Calculated properties

[DFT-r2SCAN] TbIr2Ge2 in P4/nmm: imaginary dielectric function ε2 (interband only) at 3 eV = 11, imaginary dielectric function ε2 (interband only) at 5 eV = 8.4
[DFT-r2SCAN] TbAg2Si2 in I4/mmm: 5d-projected electron count per Tb site in the occupied bands = 2.3, mean energy of the filled terbium 5d states measured from the Fermi level = -2.84 eV, 4d-projected electron count per Ag site in the occupied bands = 9.7, mean energy of the filled silver 4d states measured from the Fermi level = -5.86 eV, 3p-projected electron count per Si site in the occupied bands = 3.2, mean energy of the filled silicon 3p states measured from the Fermi level = -3.68 eV
[DFT-r2SCAN] Zn2Se3O8 in C2/c: me* along [10−1] = 0.47 m_0, me* along b = 3.2 m_0, effective electron mass at 5° to the [101] direction = 15 m_0
[r2SCAN+rVV10] CuSn3As4 in Pmn2_1: mean energy of the filled arsenic 4s states measured from the Fermi level = -11.77 eV, 4p-projected electron count per As site in the occupied bands = 3.7, mean energy of the filled arsenic 4p states measured from the Fermi level = -3.98 eV
[DFT-r2SCAN] LiHf2S4 in C2/m: Fermi-level density of states g(EF) in the presence of SOC = 0.30 per eV per atom, cohesive energy Ec including the spin-orbit interaction = 5.39 eV atom⁻¹
[r2SCAN shifted to the HSE06 gap with spin–orbit coupling] PbAlCl5 in C2/c: n∞ = 1.81, ion-clamped dielectric constant = 3.28, refractive index at a wavelength of 589 nm = 1.88, long-wavelength Δn = 0.151, optical anisotropy Δn (589 nm) = 0.219, Abbe number = 13
[DFT-r2SCAN] Pd7P3 in R-3: electric field gradient (EFG) Vzz at phosphorus nuclei = 2.02 ×10²¹ V/m², quadrupole asymmetry parameter for phosphorus = 0.70
[DFT-r2SCAN] Mg2Pt3Au3 in Pmmm: DOS(EF) = 0.26 per eV per atom
[r2SCAN+rVV10] C10H10O6 in P-1: calculated minimum direct energy gap = 3.70 eV
[DFT-r2SCAN] Sr2Ir3Ge5 in Ibam: resistivity–mean free path product along the worst axis = 30.0 ×10⁻¹⁶ Ω m²
[DFT-HSE06] C16H26NiO2S4 in P-1: calculated bandgap energy = 3.4 eV
[DFT-r2SCAN] Ni2IrPdAl4 in R-3m: elastic modulus c11 = 317 GPa, elastic modulus c12 = 140 GPa, elastic modulus c13 = 114 GPa, elastic modulus c33 = 333 GPa, elastic modulus c44 = 64.9 GPa, elastic modulus c14 = -35.3 GPa
[DFT-r2SCAN] LaSc5Zn6 in Immm: atomic volume = 20 Å³/atom
[DFT-r2SCAN] Ra2In2O5 in Ima2: electron effective mass = 0.23 m_0
[DFT-r2SCAN] YScZn17 in R3m: orbital-resolved DOS at EF for Y 4d (eV⁻¹ per Y atom) = 0.66, orbital-resolved DOS at EF for Sc 3d (eV⁻¹ per Sc atom) = 0.82, orbital-resolved DOS at EF for Zn 3d (eV⁻¹ per Zn atom) = 0.005
[r2SCAN+rVV10] Ca5In2Sb6 in Pbam: E_above_hull = 0.0 meV/atom, E_coh per atom = 3.48 eV atom⁻¹, theoretical density = 4.91 g/cm3, SOC-corrected formation energy = -0.937 eV atom⁻¹ [measured: density 4.87 g/cm³ (orthorhombic, X-ray density)]
[r2SCAN+rVV10] Tl4Pm3YS8 in R-3m (remark: 4f levels left out): calculated E_gap with SO coupling = 1.70 eV
[DFT-r2SCAN] CaPd5Bi2 in I4/mmm: ħω_p = 3.61 eV, root-mean-square Fermi velocity = 4.61 ×10⁵ m/s, product of resistivity and mean free path = 19.1 ×10⁻¹⁶ Ω m², ħω_p,min = 3.59 eV, maximum plasma frequency = 3.62 eV, product of resistivity and electron mean free path along the most favourable axis = 17.3 ×10⁻¹⁶ Ω m²
[DFT-r2SCAN] Mg3Pt3Ga2 in P6_3/mcm: ħω_p = 4.47 eV, root-mean-square Fermi velocity = 6.69 ×10⁵ m/s, product of resistivity and mean free path = 17.8 ×10⁻¹⁶ Ω m², ħω_p,min = 4.30 eV, maximum plasma frequency = 4.78 eV, product of resistivity and electron mean free path along the most favourable axis = 16.5 ×10⁻¹⁶ Ω m²
[DFT-r2SCAN] AlNbO4 in P2/c: pressure coefficient of the band gap dE_g/dP = 10.0 meV/GPa, calculated volume deformation potential of the band gap aV = -2.10 eV, B = 211 GPa
[r2SCAN+rVV10] SrCa2GaN in P4/mmm: Bader partial charge averaged over Sr sites = 1.30 e, Bader partial charge averaged over Ca sites = 1.34 e, Bader partial charge averaged over Ga sites = -1.93 e, Bader partial charge averaged over N sites = -2.05 e
[DFT-r2SCAN] Sc2Cu2In in P4_2/mnm: resistivity–mean free path product along the worst axis = 24.0 ×10⁻¹⁶ Ω m²
[DFT-HSE06] Cs2RbUS4 in P2/m: calculated bandgap energy = 2.2 eV
[r2SCAN+rVV10] Ba2GeBi2 in P2_1/c: me* at 7° from c = 0.22 m_0, effective mass of conduction electrons along a direction inclined 7° to the reciprocal lattice vector a* = 0.80 m_0, me* along b = 1.1 m_0